Within LDA, the (11-20) surface plane of CuIn2IrSn2 (R-3m, #166) (slab thickness = 6.7 Å) is found to have a calculated energy gap of 0.00 eV. Within vdW-DF-C09, the (111) surface plane of CdPt3 (Pm-3m, #221) (slab thickness = 9.2 Å) is found to have a work function φ of 5.03 eV. Within PBEsol, the (100) surface of beta-Ga2O3 (C2/m) (17.9 Å film) is found to have a valence band maximum below the vacuum level of 7.07 eV. Within PBEsol, In2SSe (P4/mmm, #123) is found to have a mean density of states in a window of roughly ±0.4 eV centred on EF of 0.444 states/eV per atom, a frequency of the highest optical mode at Γ in the computed cell of 175.8 cm-1 and a mixing enthalpy with respect to Fm-3m InSe and Fm-3m InS of 9.043 meV atom⁻¹. Within LDA, a two-dimensional crystal of CrPSe4 (C2/m, #12) (1L) is found to have a net magnetization of 0.50 Bohr magnetons per atom. Al3InP2Sb2 (Fmm2, #42) was studied in PBEsol, where its mean nearest-neighbour (NN) distance of aluminum for a coordination number of 4 equals 2.523 Å. Within HSE06+D3(BJ)-ATM, a neutral Li vacancy in LiOH (P4/nmm) (48-atom cell) is found to have a calculated largest energy gap near the Fermi level of 5.493 eV, a calculated electronic gap between occupied and empty levels of 0.412 eV, a net magnetic moment of the simulation cell (spin only) of 1 Bohr magnetons and a largest local spin magnetic moment μ_spin of 0.086 Bohr magnetons. The (10-10) surface of LuAl3 (P63/mmc) (10.5 Å film) was studied in LDA, where its work function φ equals 3.74 eV. Within PW91, a germanium substitutional on antimony (site 1 of 2) in a sheet of Bi2S3Sb2Te3 (sublattice concentration 1/4) (remark: doubtful: the moment doesn't fit the electron count, so bands are partly filled on this k-mesh) is found to have a net magnetic moment of the simulation cell (spin only) of 0.778 Bohr magnetons and a largest local spin magnetic moment μ_spin of 0.163 Bohr magnetons. Within PBEsol, HfN2O2W (Pc, #7) (remark: doubtful) is found to have a hole effective mass (harmonic mean over directions) of 1.302 m_0. Within PBEsol, a neutral titanium monovacancy (site 1 of 3) in Al2C3Ti5 MAX phase (simulation box of 40 atoms) is found to have a mean density of states in a window of roughly ±0.4 eV centred on EF of 0.399 states/eV per atom. The (001) surface plane of NaO2Sb (C2/c, #15) (slab thickness = 6.6 Å) was studied in TPSS (remark: doubtful: it includes the strain energy of another functional's geometry), where its γ_surf equals 0.41 J m⁻².